Calculated properties

compound	space group	functional	result
Ga2Te2S	Cc	r2SCAN+rVV10 shifted to the HSE06 gap	refractive index at long wavelengths 2.81; electronic permittivity 7.91; refractive index at 589 nm 3.27; birefringence at long wavelengths 0.194; birefringence at 589 nm 0.439; onset of direct absorption at 1 per μm 1.88 eV
C28H18N6O10Zn2	P-1	r2SCAN+rVV10	mean Bader charge (Zn) 1.38 e; mean Bader charge (C) 0.49 e; mean Bader charge (O) -1.24 e; mean Bader charge (N) -1.00 e; mean Bader charge (H) 0.10 e
Li2BaBe4O6	P4/ncc	r2SCAN	formation energy -2.75 eV/atom
C12H8Eu2N4O14	C2/c	r2SCAN+rVV10	nearest neighbours (O–H) 0.98 Å; nearest neighbours (N–H) 1.03 Å; nearest neighbours (C–H) 1.08 Å; nearest neighbours (C–O) 1.25 Å; nearest neighbours (C–N) 1.32 Å; nearest neighbours (Eu–O) 2.34 Å
ScMn4Si2	Cmmm	r2SCAN	states at the Fermi level per eV per atom of its element (Sc 3d) 0.40; states at the Fermi level per eV per atom of its element (Mn 3d) 0.38; states at the Fermi level per eV per atom of its element (Si 3p) 0.11
AgZnVO4	I-4	r2SCAN	bulk over shear modulus 4.32; longitudinal sound speed 4.31 km/s; transverse sound speed 1.81 km/s; mean sound speed 2.05 km/s; Debye temperature 246 K; minimum lattice thermal conductivity 0.72 W/(m K)
Zr6C2ON3	C2/m	r2SCAN	daylight through a 10 nm film 58 %; width of hyperbolic range 0.00 eV; mean interband ε2 from 800 to 2500 nm 45
Ta4Nb5Pd	P4/mmm	r2SCAN	nearest neighbours (Ta–Nb) 2.82 Å; nearest neighbours (Nb–Pd) 2.83 Å
AgSbH2Cl8	C2/m	r2SCAN+rVV10	hole mass (along c) 0.67 m_e; hole mass (along b) 7.1 m_e
Sr3Ga3Ge2NbO14	P321	r2SCAN	field gradient Vzz (Nb) -5.78 ×10²¹ V/m²; field gradient's asymmetry (Nb) 0.00; quadrupole coupling size (Nb) 44.7 MHz; highest NQR line (Nb) 7.46 MHz
AuSn4Te2Se	P2/m	r2SCAN+rVV10	electrons per atom (filled shells, Au 5d) 9.6; band centre from the Fermi level (filled shells, Au 5d) -5.03 eV; electrons per atom (filled shells, Sn 5s) 1.8; band centre from the Fermi level (filled shells, Sn 5s) -6.69 eV; electrons per atom (filled shells, Sn 5p) 2.1; band centre from the Fermi level (filled shells, Sn 5p) -3.87 eV
CsLi2LaI6	R-3	r2SCAN shifted to the HSE06 gap+SOC	onset of direct absorption at 1 per μm 4.43 eV; calculated onset above band gap 0.49 eV; onset of direct absorption at 10 per μm 4.78 eV; direct absorption at 589 nm 0.00 per μm; efficiency of an ideal solar cell 0.5 μm thick by direct absorption 0.0 %